Calculated properties

| Crystal | Symmetry | Case | Theory | Remark | Result |
|---|---|---|---|---|---|
| Ni2AuSn4 | R-3m, no. 166 | Cd_Au, on 1 of 4 sublattice sites | PBEsol | - | mean density of states in a window of roughly ±0.4 eV centred on E_F 0.389 states/eV per atom |
| K2Te3 | Pnma, no. 62 | Sr_K, on 1 of 16 sublattice sites | PET-MAD-S 1.6 (machine-learned potential) | - | ΔE_sub -1.38 eV |
| Zr2MoB6 | P6/mmm, no. 191 | Sc_Zr, on 1 of 12 sublattice sites | MGGAC | - | mean density of states in a window of roughly ±0.4 eV centred on E_F 0.331 states/eV per atom |
| MnCu3Al4 | P4/mmm | neutral Cu vacancy (next to 8 Al, 5 Cu and 1 Mn), 32-atom cell, from the pure elements | r²SCAN+rVV10 | doubtful: it includes the strain energy of another functional's geometry | E_form 0.30 eV |
| SrAl2Te4 (100) | I422, no. 97 | 12.3 Å thick | HSE06 | - | average nearest-neighbour interatomic distance 2.743 angstrom; z_max − z_min of the slab's atomic positions 11.40 angstrom; min. internuclear distance 2.616 angstrom |
| InGa5P6 | Pmm2, no. 25 | - | PBEsol | - | G_Hill 48.44 GPa; VRH-averaged elastic modulus E 121.2 GPa; Poisson's ratio (Voigt–Reuss–Hill average) 0.251; empirical-model Hv 7.315 GPa |
| BaSrScTiO6 | F-43m, no. 216 | - | HSE06 | - | calculated VBM–CBM gap 0.00 eV |
| ScNi5Al4 (110) | P4/mmm, no. 123 | 8.2 Å thick | LDA | - | work function φ 4.41 eV |
| MgSe2 | Pnnm, no. 58 | Se_Mg[0], periodic cell with 24 atoms | r2SCAN | - | average displacement of first-nearest-neighbor atoms away from the defect site 0.173 angstrom; maximum displacement of a host atom from its unrelaxed position 0.621 angstrom |
| HfSn2S2Se4 | - | Vac_S[0] in a sheet, relative to the pure elements, supercell of 27 atoms | PET-MAD-S 1.6 (machine-learned potential) | - | E_form 1.53 eV |
| Pt7Pd2 | P-31m | - | PBEsol | - | lowest Γ-point phonon frequency excluding acoustic modes (imaginary reported as negative) 73.61 cm^-1 |
| Zr5Sn3Si | P63/mcm, no. 193 | Ga_Si, on 1 of 4 sublattice sites | HSE06 | - | mean density of states in a window of roughly ±0.4 eV centred on E_F 0.473 states/eV per atom |
| MoCo2Al | Fm-3m, no. 225 | - | r2SCAN | - | mean density of states in a window of roughly ±0.4 eV centred on E_F 0.482 states/eV per atom; degree of spin polarisation around E_F 89.65 %; largest local magnetic moment (spin contribution) 1.319 μ_B |
| Ba3Sr2Ca (100) | Cmmm, no. 65 | 9.9 Å thick | r2SCAN | doubtful | mean density of states in a window of roughly ±0.2 eV centred on E_F 1.390 states/eV per atom |
| ScZr8 | - | (10-10) film, about 7 Å thick ({11-20} on the underlying hexagonal axes) | WC | - | work function φ 4.24 eV |
| ZrTiTa2N4 | Pmm2 | Nb substituting for Zr, under -1% of biaxial strain in the (001) plane (on the ordered crystal's own axes), 1 in 4 | PET-MAD-S 1.6 (machine-learned potential) | - | ΔE_sub 1.06 eV |